Computed values

TASK run on •Al≡N3 center near the Si3N4 interface with polar Al0.25Ga0.75N surfaces, 0.7 Å into the Al0.25Ga0.75N from interface 1, the metal face, (0001), of Al0.25Ga0.75N against Si3N4 (remark: one site in one model; one charge is only metastable; the same calculation in HSE06 failed its lab check on Si and SiC) finished: transition level above valence band of Al0.25Ga0.75N (0/-1) = 3.98 eV
HSE run on an O vacancy near the interface of Al2O3 on Al0.25Ga0.75N(0001), 2.7 Å into the amorphous Al2O3 from interface 1, the Ga face, (0001), of Al0.25Ga0.75N against Al2O3, at a site bonded to 4 Al (remark: one site in one model; a metastable level; includes a wider rearrangement of the stack; this method missed its lab check) finished: transition level above valence band of Al0.25Ga0.75N (+1/0) = 2.56 eV, transition level below conduction band of Al0.25Ga0.75N (+1/0) = 1.16 eV, transition level above valence band of amorphous Al2O3 (+1/0) = 2.99 eV, transition level below conduction band of amorphous Al2O3 (+1/0) = 2.44 eV
HSE run on N vacancy near the interface of pseudomorphic Al0.25Ga0.75N on GaN(0001), 1.6 Å into the Al0.25Ga0.75N from interface 2, the N face, (000-1), of GaN against Al0.25Ga0.75N, at a site bonded to 1 Al + 3 Ga (remark: one site in one model; this method missed its lab check) finished: transition level above valence band of Al0.25Ga0.75N (+1/0) = 3.35 eV, transition level below conduction band of Al0.25Ga0.75N (+1/0) = 0.37 eV
r²SCAN run on interstitial H near the interface of SiO2 with Al0.25Ga0.75N of either polarity, 4.8 Å into the Al0.25Ga0.75N from interface 2, the N face, (000-1), of Al0.25Ga0.75N against SiO2, bonded to 1 N at charge +1, bonded to 2 Al + 1 Ga at charge -1 (remark: one site in one model; a metastable level in HSE06; the same calculation in HSE06 missed its lab check) finished: transition level above valence band of Al0.25Ga0.75N (0/-1) = 1.38 eV